amorphous In-Zn oxide (In:Zn = 1:5), O atom (bonded to 2 In and 2 Zn; 2.95 Å from the defect) at interstitial H (charge -1; as a hydroxyl; nearest metals Zn at 2.5 Å, Zn at 2.5 Å, Zn at 2.6 Å, Zn at 2.7 Å and In at 2.9 Å) by DFT (r2SCAN) (remark: such values missed their lab check; a learned potential made the glass; it may ionize in a larger cell; metals trap two of the electrons, and in HSE06 such forms are almost never as stable as charge +1; includes a lasting rearrangement of the glass) → ¹⁷O NMR quadrupolar coupling parameter C_Q -2.74 MHz, quadrupolar asymmetry parameter ηQ 0.60
hexagonal La2O3, point defect O_{i}, net spin moment: 0 μB for charge 0, 1 μB for charge -1, metastable defect configuration for charge -1 by DFT (r2SCAN) (remark: one charge is never the lowest (negative U); depends on the cell's size; the host itself traps this carrier about as well; this method missed its lab check) → (-1/0) acceptor level above the valence band 4.18 eV, (-1/0) acceptor level below the conduction band 0.05 eV
In-Ga-O in the amorphous phase (In:Ga at. ratio 2:1), O atom (bonded to 2 In and 1 Ga; to 2 In and 2 Ga without the defect; 3.26 Å from the defect) at two interstitial H from a split H2 (charge 0; as one H on metal and a hydroxyl; the metals nearest to either H are In at 1.7 Å, Ga at 2.5 Å, In at 2.7 Å, In at 2.8 Å and In at 3.0 Å) by LAK on r2SCAN geometries (remark: such values missed their lab check; a learned potential made the glass; the sign means little, as η is near 1) → ¹⁷O NMR quadrupolar coupling parameter C_Q -2.44 MHz
rutile SnO2 [P42/mnm], Co on Sn's site, charge 0, spin 1/2, about D2h symmetry, nucleus: Sn with 6 O at 2.06 to 2.07 Å, 5.74 Å from the atom with the most spin, mean of 8 alike by r2SCAN on HSE06 geometries → local spin population from Voronoi analysis 0.000 electrons